MgGeN2 (space group P3m1) was studied in SevenNet-0 (machine-learned potential), where its volume equals 12.4 Å³/atom.
A (100) slab of petříčekite (CuSe$_2$) (t$_{film}$ = 7.4 Å) was studied in GGA-PBEsol, where its density of states within about 0.2 eV of the Fermi level equals 0.595 states/eV per atom.
a (001)-oriented Ti$_2$Ag surface (space group I4/mmm, No. 139) (t$_{film}$ = 18.1 Å) was studied in WC, where its work function equals 3.48 eV.
a (111)-oriented diamond cubic Si surface (film thickness: 9.4 Å, termination: H) was studied in GGA-PBEsol, where its surface energy relative to the bulk and H2 molecules equals 0.134 J/m².
Within optB88-vdW, neutral aluminum on the gallium site ($\mathrm{Al_{Ga}}$) in GaAl$_2$N$_3$ (space group Cmc2$_1$, No. 36) (48-atom supercell, referenced to the pure elements) (remark: doubtful: it includes the strain energy of another functional's geometry) is found to have a formation energy of -2.23 eV.
Within r²SCAN, a (001) slab of stishovite (SiO$_2$) (space group P4$_2$/mnm, No. 136) (t$_{film}$ = 8.1 Å) (remark: doubtful: it includes the strain energy of another functional's geometry) is found to have a surface energy of 2.75 J/m2. In experiments on SiO2 (amorphous), the mean surface energy is 0.27 J/m² (surface enthalpy).
a (001)-oriented monoclinic ZrO$_2$ surface (space group P2$_1$/c, No. 14) (t$_{film}$ = 10.6 Å) was studied in GGA-PBEsol, where its electron affinity equals 3.28 eV. Experimentally, ZrO2 (phase not stated) has an electron affinity of 2.5 eV.
a (010)-oriented SnSi$_3$CGe$_3$ surface (space group Cm, No. 8) (t$_{film}$ = 7.7 Å) was studied in GGA-PBEsol, where its electron affinity equals 4.73 eV.
Within PBE+D3(BJ), HgPBr (space group Cm, No. 8) is found to have a bulk modulus of 28 GPa.
Within PBE+D3(BJ), a two-dimensional crystal of Sb$_2$SeTe$_2$ (remark: doubtful) is found to have an electron affinity of 4.13 eV.
The (11-20) surface of In2GaAlSb4 (space group P3m1) (8.9 Å film) was studied in DFT-LDA, where its ionization potential equals 4.94 eV.
a (100)-oriented Al$_3$Sb$_2$P surface (space group I$\bar{4}$m2, No. 119) (t$_{film}$ = 4.2 Å) was studied in HSE, where its electron affinity equals 3.54 eV.
A substitutional tantalum impurity at the titanium site ($\mathrm{Ta_{Ti}}$) in TiSiO$_4$ (space group C2, No. 5) (substituted fraction x = 1/6) was studied in HSE, where its calculated widest gap near the Fermi level equals 4.704 eV, its calculated gap between filled and empty levels equals 0.311 eV, its net spin moment of the cell equals 1 μB and its largest spin moment on one atom equals 0.327 μB.
Within GGA-PBE, AgCuAu$_2$Sn$_2$ (space group Cmcm, No. 63) is found to have a formation energy of -0.09 eV/atom.
Within MACE-MPA-0 (machine-learned potential), Al5NbC6 (space group C2/m) is found to have a volume of 10.3 Å³/atom.
Re2AlB2 (space group Cmmm) was studied in r²SCAN, where its lattice constant a equals 3.042 Å, its lattice constant b equals 11.53 Å, its lattice constant c equals 3.024 Å, its density equals 13.19 g/cm³, its mean distance to the nearest neighbour equals 2.120 Å and its shortest distance between two atoms equals 1.835 Å.
Neutral gold on the chlorine site ($\mathrm{Au_{Cl}}$) in LiAuAsCl (space group Pmmn, No. 59) (32-atom supercell, referenced to the pure elements) was studied in GGA-PBEsol (remark: doubtful), where its formation energy equals 3.02 eV.
Within GGA-PBEsol, neutral iridium on the tungsten site ($\mathrm{Ir_{W}}$) in WIrO$_4$ (space group Cmmm, No. 65) (24-atom supercell, referenced to the pure elements) is found to have a formation energy of 3.41 eV.
A sheet of Cr2BrCl5 was studied in SCAN (remark: doubtful), where its electron affinity equals 4.37 eV.
Within PBE+D4, the (001) surface of Li4NH (space group I41/a) (7.4 Å film) is found to have an ionization potential of 2.38 eV.
ScGaN$_2$ (space group R$\bar{3}$m, No. 166) was studied in GGA-PBE, where its mean electronic relative permittivity equals 9.075 and its long-wavelength refractive index (mean over directions) equals 3.012.
Within GGA-PBE, TiHfCN (space group P4/mmm) is found to have a density of states within about 0.2 eV of the Fermi level of 0.313 states/eV per atom and a mean Fermi velocity of 6.397 10⁵ m/s.
Within HSE, the (11-20) surface of AlBN2 (space group P3m1) (7.1 Å film) is found to have an electron affinity of 2.16 eV.
Cd$_6$Zn$_3$HgSe$_2$Te$_8$ (space group C2, No. 5) was studied in Stillinger-Weber (force field), where its bulk modulus equals 48 GPa.
Within PET-MAD-S 1.6 (machine-learned potential), Zr substituting for Nb in NbNiSi (space group F-43m) (1 in 8) is found to have a substitution energy of -1.47 eV.
a (11$\bar{2}$0)-oriented CuPt-type InAlP$_2$ surface (t$_{film}$ = 10.1 Å) was studied in GGA-PBE, where its mean distance to the nearest neighbour equals 2.411 Å, its distance between the film's outermost nuclei equals 8.791 Å and its shortest distance between two atoms equals 2.344 Å.
Within GGA-PBE, PdZnAl (space group F$\bar{4}$3m, No. 216) is found to have a calculated band gap of 0.00 eV.
A neutral oxygen vacancy defect ($\mathrm{Vac_{O}}$) (site 4 of 6) in In$_2$AlGaO$_6$ (space group Cm, No. 8) (simulation box of 30 atoms) was studied in HSE06@PBE, where its calculated widest gap near the Fermi level equals 2.968 eV and its calculated gap between filled and empty levels equals 2.968 eV.
A substitutional manganese impurity at the titanium site ($\mathrm{Mn_{Ti}}$) in HfTiC$_2$ (space group P4/mmm, No. 123) (x_Mn = 25%) was studied in TPSS, where its spin polarisation near the Fermi level equals -4.84 %, its net spin moment of the cell equals 2.628 μB and its largest spin moment on one atom equals 2.446 μB.
Cl substituting for Se (site 3 of 4) in PtSSe (space group P3m1) (1 in 12) was studied in rev-vdW-DF2 (remark: doubtful: the average over energy may be far from the value at the Fermi level itself, and can even change the other way), where its density of states within about 0.4 eV of the Fermi level equals 0.231 states/eV per atom.
Within PBE+D3(BJ), a substitutional bismuth impurity at the selenium site ($\mathrm{Bi_{Se}}$) (next to 3 Sn) in TiSnSe$_4$ (space group P$\bar{3}$m1, No. 164) (x_Bi = 6.25%) is found to have a density of states within about 0.4 eV of the Fermi level of 0.361 states/eV per atom.
Within PET-MAD-S 1.6 (machine-learned potential), Pt2GeSi (space group Pmma) (remark: without LO-TO splitting) is found to have a highest zone-center phonon of 321 cm-1.